## beta-silicon carbide, Ta dopant on a C site
r²SCAN results
d_min(Ta–C), q = +3: 2.12 Å
displacement of Ta from the lattice site in charge state +3: 1.36 Å
d_min(Ta–C), q = +2: 2.26 Å
displacement of Ta from the lattice site in charge state +2: 1.12 Å
d_min(Ta–Si), q = +1: 2.30 Å
displacement of Ta from the lattice site in charge state +1: 0.95 Å